Simulation summary

rhombohedral ordered Ge0.125Si0.875 (space group R-3m, No. 166), Mg substituting for Si (next to 6 Si), on 1 of 28 sublattice sites | DFT-r2SCAN | lattice constant a: 4.903 Å | unit-cell edge length c: 25.36 Å | ⟨d_NN⟩ (dopant site, 6-fold coordination): 2.690 Å | atomic volume change ΔΩ/Ω_0: 2.060 %
AuBa2P, (110)-oriented film, ~8 Å thick, indexed on the ordered crystal's axes | TASK | electron affinity: 1.45 eV
SrPt4Ga2Al (space group R-3m), Na substituting for Sr, 1 in 4 | DFT-r2SCAN | ΔE_sub: 1.91 eV
(010) monoclinic PdIrSi2 surface (space group P21/m, No. 11), 5.3 Å thick film | PET-OMat-S (machine-learned potential) | surface energy γ: 1.65 J m-2
Cu2SiSe4 (space group I-42m), (101) surface, 18.9 Å film | DFT-PBEsol | average DOS within approximately ±0.2 eV of the Fermi level: 0.681 states/eV per atom
(11-20) trigonal Al4CuAg surface (space group P3m1, No. 156), 5.7 Å thick film | DFT-r2SCAN | computed bandgap: 0.00 eV
orthorhombic ordered YTa1.5Nb0.5Ge2 (space group C222, No. 21) | PET-OMAD-S (machine-learned potential) | maximum zone-centre vibrational frequency of the computational cell: 292.1 cm-1 | ΔH_mix relative to YTa2Ge2 (I4/mmm) and YNb2Ge2 (I4/mmm): -0.729 meV atom⁻¹
monoclinic OsRuTe2Se2 (space group C2, No. 5) | DFT-r2SCAN | heat of formation: -0.26 eV per atom
Zr2AlC (space group R-3m), (11-20) surface, 9.9 Å film | r2SCAN+SOC | E_vac − E_F: 3.01 eV
hexagonal CoAuS2 (space group P63/mmc, No. 194) | SevenNet-l3i5 (machine-learned potential) | Voigt–Reuss–Hill shear modulus: 32.84 GPa | Young's modulus (Voigt–Reuss–Hill average): 87.90 GPa | elastic stiffness c11: 110.2 GPa | elastic stiffness c12: 51.22 GPa | elastic stiffness c13: 74.66 GPa | elastic stiffness c33: 284.6 GPa
monoclinic ordered Ga0.5Al0.5P0.75As0.25 (space group C2, No. 5) | DFT-PBEsol | lattice constant a: 12.31 Å | b lattice parameter: 5.507 Å | unit-cell edge length c: 5.507 Å
monoclinic Sn2Ag3NiPd2 (space group Pm, No. 6), Pt substituting for Pd (site 2 of 2), on 1 of 8 sublattice sites | r2SCAN+SOC | average DOS within approximately ±0.4 eV of the Fermi level: 0.460 states/eV per atom
rhombohedral Au3Sc4Ge (space group R-3m, No. 166) | r2SCAN+SOC | average DOS within approximately ±0.2 eV of the Fermi level: 0.546 states/eV per atom
monoclinic In2Ba2O5 (space group C2/c, No. 15), neutral Ba vacancy (site 2 of 2), calculated in a cell of 36 atoms | DFT (LDA) (remark: doubtful: the moment doesn't fit the electron count, so bands are partly filled on this k-mesh) | total spin moment m_s of the cell: 1.863 μB | largest local spin magnetic moment μ_spin: 0.553 μB
(100) tetragonal NiPdFe2 surface (space group I4/mmm, No. 139), 5.4 Å thick film | DFT-r2SCAN | E_vac − E_F: 4.56 eV
monoclinic Ag2SbF8 (space group C2/m, No. 12) | SevenNet-l3i5 (machine-learned potential) | minimum optical phonon frequency ω_min at the Γ point (imaginary modes negative): 32.37 cm-1
Au3InGaSn (space group P21/m), neutral Sn-on-Ga antisite, 24-atom cell | r2SCAN+SOC | average DOS within approximately ±0.4 eV of the Fermi level: 0.329 states/eV per atom
IrGa2 (space group P-62m), (10-10) surface, 12.3 Å film | GAM | E_vac − E_F: 4.51 eV
NpN (space group Fm-3m), neutral N vacancy, 32-atom cell | DFT-HSE06 | total spin moment m_s of the cell: 56.34 μB | largest local spin magnetic moment μ_spin: 2.941 μB
cubic ZnO (space group F-43m, No. 216), Na substituting for Zn, on 1 of 16 sublattice sites | DFT-PBEsol | computed largest energy gap near the Fermi level: 0.855 eV | computed E_LUMO − E_HOMO: 0.000 eV [measured: undoped ZnO (zinc blende, F-43m): band gap 3.27 eV]
trigonal Cu9NiPt2 (space group P-3m1, No. 164) | EAM (force field) | incompressibility: 156 GPa
CsRbC2O2 (space group Cmcm) | DFT (LDA) (remark: doubtful: it includes the strain energy of another functional's geometry) | heat of formation: -0.97 eV per atom
(100) orthorhombic SrO3 surface (space group Aea2, No. 41), 17.6 Å thick film | DFT-PBEsol | electron affinity: 1.86 eV
LaPd4Zn (space group Cmmm), neutral Pd vacancy (8-fold site), 36-atom cell, from the pure elements | DFT-HSE06 (remark: doubtful: it includes the strain energy of another functional's geometry) | energy of formation: 1.83 eV